Computed values

| crystal | space group | system | functional | result |
|---|---|---|---|---|
| trigonal Zn₂SSe | #156 | (0001) plane strained biaxially by -0.8% | LAK | average electron effective mass 0.19 m₀ |
| B20 RuGe | #198 | - | PET-OMat-S (machine-learned potential) | lowest optical-branch frequency at the BZ center (negative for an imaginary mode) 107.1 1/cm |